DFT results

formula; symmetry; system; theory; remark; result; experiment
HfPd8; I4/mmm, No. 139; -; AM05; -; calculated E_gap 0.0 eV; -
CaAg2GeO4; I222, No. 23; -; PBEsol; -; DOS within ~0.2 eV of EF 0.075 states/eV per atom; -
Rb2GeBr4; I4/mmm, No. 139; on the lattice of Cs2GeBr4; PBEsol; -; compression modulus 12 GPa; -
tin(IV) sulfide; P2_1/c, No. 14; -; HSE06+D3; -; calculated E_gap 3.1 eV; SnS2 (P-3m1): band gap = 2.17 eV
MgNi2Ga; P4_2/mmc, No. 131; -; PBEsol; -; atomic volume 13 Å3/atom; -
FeCo2Ir2ZnGa2; Imma; -; HSE06; doubtful: it includes the strain energy of another functional's geometry; energy difference ΔE with respect to the P4mm ordered configuration -26.79 meV/atom; -
ZrSSe; Pmn21; -; rVV10; -; E_form -1.5 eV per atom; -
NaLiV3O7; Fmmm, No. 69; -; PBE+U; -; atomic volume 11 Å3/atom; -
Ca2MnSbO6; C2/m, No. 12; +3.6% shear strain between [001] and [010]; r2SCANh; not the ground state; highest spin moment of any atom 3.452 μ_B; -
Sr2Fe2BiSbN; Cm, No. 8; on the lattice of Sr2Fe2BiAsN; PBEsol+DMFT; -; "largest local d moment surviving at long times in the paramagnet 0.788 μ_B; highest instantaneous on-site magnetic moment of the d electrons 1.986 μ_B; quasiparticle mass enhancement factor m*/mb 1.805"; -
SrBiFeNbO6; R3, No. 146; -; TASK; -; net spin moment 0.4 μ_B/atom; -
V6IrCo; I4/mmm; -; r²SCAN; -; "DOS within ~0.2 eV of EF 0.890 states/eV per atom; spin polarization near EF 33.19 %; highest spin moment of any atom 1.553 μ_B"; -